Computed values

* CsTaNbS4 (Pmm2): r2SCAN meta-GGA ΔH$_f$ -1.44 eV/atom
* Cs2Cd2O3 (C2/m): HSE06 hybrid DFT computed E$_g$ (direct) 2.33 eV
* Hf2Au (I4/mmm), (001) surface: r2SCAN meta-GGA specific surface energy 1.60 J/m²
* platinum silicide Pt$_4$Si (I4/mcm): r2SCAN meta-GGA net magnetic moment μ 0.00 Bohr magnetons per atom